Simulation summary

amorphous In-Zn oxide (In:Zn = 1:3), In atom (bonded to 6 O at 2.15 to 2.22 Å), defect-free, quenched sample 1 / LAK on r2SCAN geometries (remark: such values missed their lab check, which had only other elements; a learned potential made the glass) / C_Q(¹¹⁵In) 77 MHz
amorphous mixed oxide of indium, gallium and zinc in the atomic proportions 3:1:2, In atom (bonded to 5 O; to 6 O without the defect; 2.31 Å from the defect) at an O vacancy holding one H (charge +1; as H on metal; the missing O was bonded to 3 In and 1 Ga; nearest metals In at 2.0 Å, In at 2.2 Å, In at 2.3 Å, Ga at 2.8 Å and Zn at 3.2 Å) / r²SCAN (remark: such values missed their lab check, which had only other elements; a learned potential made the glass) / C_Q(¹¹⁵In) -155 MHz / electric-field-gradient (EFG) asymmetry η 0.61
amorphous oxide of In and Ga in the atomic ratio 1:1, In atom (bonded to 6 O; 2.61 Å from the defect) at interstitial H (charge +1; as a hydroxyl; nearest metals In at 2.6 Å, In at 2.7 Å, In at 2.7 Å, In at 3.0 Å and Ga at 3.0 Å) / LAK on r2SCAN geometries (remark: such values missed their lab check, which had only other elements; a learned potential made the glass; includes a lasting rearrangement of the glass) / C_Q(¹¹⁵In) -96 MHz
amorphous oxide of In and Ga in the atomic ratio 1:2, In atom (bonded to 5 O at 2.09 to 2.21 Å), no defects, quench #2 / r2SCAN with semicore states (remark: such values missed their lab check, which had only other elements; a learned potential made the glass) / C_Q(¹¹⁵In) 136 MHz
InGaZnO4 (amorphous, low density, 5.24 g/cm³), In atom (bonded to 6 O at 2.06 to 2.34 Å), no defects, quench #3 / r²SCAN (remark: such values missed their lab check, which had only other elements; a learned potential made the glass; the sign means little, as η is near 1) / C_Q(¹¹⁵In) 236 MHz / electric-field-gradient (EFG) asymmetry η 0.94
amorphous In-Zn oxide (In:Zn = 1:1), In atom (bonded to 5 O; 2.36 Å from the defect) at an O vacancy (charge 0; the missing O was bonded to 4 In; nearest metals In at 1.9 Å, In at 2.1 Å, In at 2.2 Å, In at 2.4 Å and Zn at 3.5 Å) / HSE06 on r2SCAN geometries (remark: such values missed their lab check, which had only other elements; a learned potential made the glass; it may ionize in a larger cell) / C_Q(¹¹⁵In) 166 MHz
glassy In2O3, In atom (bonded to 6 O; 3.71 Å from the defect) at interstitial H (charge -1; as H on metal; nearest metals In at 1.8 Å, In at 2.0 Å, In at 2.2 Å, In at 3.0 Å and In at 3.4 Å) / r²SCAN (remark: such values missed their lab check, which had only other elements; a learned potential made the glass; usually not the lowest form at this charge; includes a lasting rearrangement of the glass) / C_Q(¹¹⁵In) 120 MHz / electric-field-gradient (EFG) asymmetry η 0.36
amorphous mixed oxide of indium, gallium and zinc in the atomic proportions 4:2:3, In atom (bonded to 6 O; 3.37 Å from the defect) at interstitial H (charge -1; as H on metal; nearest metals Ga at 1.6 Å, Zn at 2.0 Å, In at 2.7 Å, Zn at 3.0 Å and Zn at 3.3 Å) / r²SCAN (remark: such values missed their lab check, which had only other elements; a learned potential made the glass; usually not the lowest form at this charge) / C_Q(¹¹⁵In) -142 MHz / electric-field-gradient (EFG) asymmetry η 0.59